We ran r2SCAN+rVV10 on the reaction HfCp(OMe)3 → Hf(C5H5)(OMe)2* + OMe* (HfCp(OMe)3 = (cyclopentadienyl)trimethoxohafnium) on Cu(111) (clean surface) (0.88 nm² cell) (remark: not checked against measurements) and found that its energy of the adsorbed products relative to the separated reactants, with surface annealing is -1.08 eV.
We ran transition-state theory on optB88-vdW//r2SCAN+rVV10 on H2 adsorbed on TiN(111), with a full layer of O in the places of the next N, and H on one O in three, carrying the product of O-H* + RuCp2 → O-Ru(C5H5)* + CpH (0.93 nm² cell, gas at 10 Pa) (remark: not checked against measurements) and found that its log10 of the equilibrium fractional coverage by the intact molecule at 250 °C, ignoring reactions is -7.6.
We ran scalar-relativistic Hartree-Fock on a free pair of neutral sulfur and cadmium atoms (lowest electronic state found, classical scattering by the repulsive part of the potential, by centre-of-mass energy) (remark: not checked against measurements) and found that its momentum transfer cross-section σ_mt at a collision energy of 100 eV is 3.92 Å², its momentum transfer cross-section σ_mt at a collision energy of 300 eV is 2.39 Å², its momentum transfer cross-section σ_mt at a collision energy of 1000 eV is 1.28 Å² and its momentum transfer cross-section σ_mt at a collision energy of 3000 eV is 0.616 Å².
We ran DFT (r2SCAN) on P on Co's site in B20 CoSi (P213) (remark: not checked against measurements) and found that its V_rel is 7.7 Å3, its (dE_f/dε_∥)_min over orientations, (001) biaxial strain, tension positive is -232 meV/%, its maximum dE_f/dε over defect orientations for biaxial tensile strain in the (001) plane is -84 meV/%, its lowest slope of formation energy vs. tensile strain among defect orientations, uniaxial stress along [100] is -97 meV/% and its dE_f/dε for uniaxial stress ∥ [100] (ε > 0 in tension, max. over orientations) is 9 meV/%.
We ran PBEsol (partly with r2SCAN force constants) + T-matrix and Boltzmann transport on sodium on the indium site (NaIn) in ZB indium monophosphide (charge -2, no free-carrier scattering, 1e20 defects/cm³) (remark: the same calculation in r2SCAN missed its lab check on dopants that give free carriers; the defect's scattering is probably a little low) and found that its phonon thermal conductivity at 300 K with defect-induced force-constant changes but no mass difference is 16.8 W m⁻¹ K⁻¹.
We ran transition-state theory on r2SCAN+rVV10 on one H2O molecule in a-Ta2O5 (at one cell's bottleneck, in a ring of 6 Ta and 6 O atoms, centred 0.98 Å from the nearest atom of the undisturbed glass, closest contact H to O 1.75 Å) (remark: not checked against measurements; a learned potential made the glass; bonds of the glass change; for the intact gas, which may also react with the glass; a lower path may be missing; the top is approximate, as no saddle converged; uncertain by an order of magnitude or more; a real film may be far more permeable) and found that its log10 of that cell's dilute-gas permeability in mol/(m s Pa) at 200 °C is -22.7 and its log10 of that cell's dilute-gas permeability in mol/(m s Pa) at 400 °C is -20.6.
When gaseous RuCl3Br (name: bromotrichlororuthenium) is calculated with binary-encounter-Bethe (BEB) theory on Hartree-Fock orbitals with an ωB97M-V threshold (remark: not checked against measurements; Hartree-Fock's electronic state may differ from DFT's; a ground state's spin is unsure), the total electron ionization (EI) cross-section maximum is 16.9 Å² and the peak position of the electron-impact ionization cross section is 72 eV.
We ran PBE0-D3(BJ)//ωB97X-D3(BJ) on gaseous AlF(NH2)2 (name: diamidofluoroaluminium) and found that its IP_vert is 9.43 eV.